Simulation summary

compound & theory & result \\
\hline
CN|Si1Ge2Si1|F at +0.5% strain with 4×10¹² electrons per cm² & VASP (PBE, rigid bands) & energy-gap Stark shift 7 meV; gate voltage V_g -2.74 V; capacitive equivalent thickness 2.23 nm \\
H|Ge2|CH3 at −2.5% strain with 22×10¹² holes per cm² & VASP (PBE, rigid bands) & energy-gap Stark shift -24 meV; gate voltage V_g -1.27 V; capacitive equivalent thickness 1.67 nm \\
H|Si3|Br at −1.5% strain with 8×10¹² holes per cm² & r²SCAN & energy-gap Stark shift -60 meV \\
H|Ge1Si2|H at +3% strain with 12.5×10¹² electrons per cm² & our DFT code (LDA, rigid bands) & energy-gap Stark shift 20 meV; gate voltage V_g 1.32 V; capacitive equivalent thickness 1.74 nm \\
H/Ge₂Si₁/H stack (1% compressive strain, 1.5E13 electrons/cm²) & our DFT code (LDA, rigid bands) & energy-gap Stark shift 26 meV; gate voltage V_g 2.02 V; capacitive equivalent thickness 1.68 nm \\
H|Ge2|Cl at +0.8% strain with 6×10¹² holes per cm² & our DFT code (LDA, rigid bands) & energy-gap Stark shift -40 meV \\
Cl|Si6|NC at +1.5% strain with 16×10¹² holes per cm² & VASP (PBE, rigid bands) & energy-gap Stark shift -85 meV; gate voltage V_g -2.46 V; capacitive equivalent thickness 1.72 nm \\
H|Ge1Si1|Br at −2.5% strain with 20×10¹² holes per cm² & r²SCAN & energy-gap Stark shift 37 meV \\
CN|Si1Ge1|H with 15×10¹² electrons per cm² & r²SCAN & energy-gap Stark shift -53 meV; gate voltage V_g -1.85 V; capacitive equivalent thickness 1.71 nm \\
Br|Ge4|Cl at −0.7% strain with 8.5×10¹² holes per cm² & r²SCAN & energy-gap Stark shift -29 meV; gate voltage V_g -1.55 V \\
1.5% compressively strained H–Si₄–Br film with a sheet hole concentration of 20×10¹² cm⁻² & VASP (PBE, rigid bands) & energy-gap Stark shift -89 meV; capacitive equivalent thickness 1.77 nm \\
Si₃Ge₂ slab terminated by F on the first face and H on the opposite face, with 6×10¹² electrons/cm² & r²SCAN & energy-gap Stark shift -175 meV \\